Calculated properties

| Compound | Space group | System | Theory | Remark | Result |
|---|---|---|---|---|---|
| orthorhombic YZn₂AlSi | Imm2 | - | r2SCAN+rVV10 | - | mean density of states in a window of roughly ±0.2 eV centred on E_F 0.310 states/eV per atom |
| SnSi7 | I-42m | at 4 GPa | vdW-DF3-opt1 | - | theoretical band-gap energy 0.37 eV |
| Sr2MnO2F2 | I4/mmm | - | BLYP+SOC | not the ground state | net spin moment 0.45 μB/atom |
| tetragonal Ta₂MoNi | P4/mmm | - | r²SCAN | without LO-TO splitting | maximum zone-center phonon frequency (no LO-TO splitting) 249 1/cm |
| tetragonal CsNaMg₂P₂ | P4mm | - | SCAN | - | theoretical minimum vertical band gap 1.585 eV |
| monoclinic In₂GaAlAs₃P | Cm | -2% (001) biaxial strain | r²SCAN | - | cell volume per atom 24.2 A^3/atom |
| AuAg4 | I4/m | - | PET-OMat-S (machine-learned potential) | - | cell volume per atom 17.8 A^3/atom |
| tetragonal LiZn₂InO₄ | I4̄2m | - | r²SCAN | - | cell volume per atom 12.3 A^3/atom |